- tetragonal Ca2Pd3AuSi4 (space group P-4m2), neutral interstitial carbon, 30-site supercell: BEEF-vdW density of states within about 0.4 eV of the Fermi level 0.416 states/eV per atom
- antiperovskite MgCo3C (space group Pm-3m), Cu substituting for Mg, 7.14% Cu: PBEsol density of states within about 0.4 eV of the Fermi level 0.955 states/eV per atom, spin polarisation near the Fermi level -29.35 %, net spin moment of the cell 15.02 μB, largest spin moment on one atom 0.467 μB
- hexagonal MgCu6Al (space group P-6m2), neutral magnesium antisite on the copper site (site 1 of 2), 24-site supercell: PBEsol density of states within about 0.4 eV of the Fermi level 0.307 states/eV per atom
- trigonal Nb2MoSe4Te2 (space group P3m1), niobium-site tantalum (site 2 of 2), 12.5% Ta-doped: r²SCAN+rVV10 (remark: doubtful: the cells may differ in a second way, such as a distortion that only some of them made, so their differences needn't come from the stated change) density of states within about 0.4 eV of the Fermi level 0.605 states/eV per atom
- triclinic V3TaNb2C6 (space group P-1), niobium-site tungsten, on 1 of 4 sublattice sites: PBEsol density of states within about 0.4 eV of the Fermi level 0.443 states/eV per atom
- rock-salt MnN (space group Fm-3m), Ag substituting for Mn, 1 in 16: r2SCAN (remark: not the ground state) density of states within about 0.4 eV of the Fermi level 0.353 states/eV per atom, spin polarisation near the Fermi level 49.17 %, net spin moment of the cell 55.83 μB, largest spin moment on one atom 3.571 μB
- trigonal ordered YPt2In0.5Ga0.5 (space group P-3m1): HSE06 density of states within about 0.4 eV of the Fermi level 0.427 states/eV per atom, shear modulus (Hill average) 39.36 GPa, Young's modulus (Hill average) 107.6 GPa, elastic constant C11 191.7 GPa, elastic constant C12 134.0 GPa, elastic constant C13 95.79 GPa
- B2 YIn (space group Pm-3m): HSEsol density of states within about 0.4 eV of the Fermi level 0.446 states/eV per atom